Simulation summary

I-42d CuInS2(101) on Cmcm Gd3NbO7(111)
functional: r2SCAN+rVV10 with HSE06 band edges
remark: 4f levels left out
VBO (CuInS<sub>2</sub> relative to Gd<sub>3</sub>NbO<sub>7</sub>): 1.47 eV
CBO (CuInS<sub>2</sub> relative to Gd<sub>3</sub>NbO<sub>7</sub>): -1.60 eV

HfO<sub>2</sub>(100) (P4<sub>2</sub>/nmc)/CuCl(100) (F-43m) heterostructure
functional: r2SCAN+rVV10 with HSE06 band edges
VBO (HfO<sub>2</sub> relative to CuCl): -3.45 eV
CBO (HfO<sub>2</sub> relative to CuCl): 0.49 eV

P63/mmc BN(0001) on P21/m HfSe3(001)
functional: r2SCAN+rVV10 with HSE06 band edges
VBO (BN relative to HfSe<sub>3</sub>): -1.02 eV
CBO (BN relative to HfSe<sub>3</sub>): 3.68 eV

F-43m CdTe(111)B on Pnma SrCaSn(100)
functional: r2SCAN+rVV10 with HSE06 band edges
VBO (CdTe relative to SrCaSn): -1.45 eV
CBO (CdTe relative to SrCaSn): -0.78 eV

CdSnAs<sub>2</sub>(100) (I-42d)/InAs(100) (F-43m) heterostructure, fit 3
functional: HSE06 hybrid DFT
remark: not checked against measurements
VBO (CdSnAs<sub>2</sub> relative to InAs): 0.09 eV
CBO (CdSnAs<sub>2</sub> relative to InAs): -0.01 eV

MgSiAs<sub>2</sub>(110) (I-42d)/ZnGeAs<sub>2</sub>(110) (I-42d) heterostructure
functional: r2SCAN+rVV10 with dielectric-dependent hybrid r2SCAN band edges
remark: not checked against measurements
VBO (MgSiAs<sub>2</sub> relative to ZnGeAs<sub>2</sub>): -0.69 eV
CBO (MgSiAs<sub>2</sub> relative to ZnGeAs<sub>2</sub>): 0.31 eV

I-42d CuInTe2(103) on I-42d AgAlTe2(103), fit 2
functional: r2SCAN+rVV10 with HSE06 band edges
remark: not checked against measurements
VBO (CuInTe<sub>2</sub> relative to AgAlTe<sub>2</sub>): 0.48 eV
CBO (CuInTe<sub>2</sub> relative to AgAlTe<sub>2</sub>): -0.65 eV

Pbam Bi2Al4O9(001) on P4mm PbTiO3(100)
functional: r2SCAN+rVV10 with HSE06 band edges
VBO (Bi<sub>2</sub>Al<sub>4</sub>O<sub>9</sub> relative to PbTiO<sub>3</sub>): -0.10 eV
CBO (Bi<sub>2</sub>Al<sub>4</sub>O<sub>9</sub> relative to PbTiO<sub>3</sub>): 0.90 eV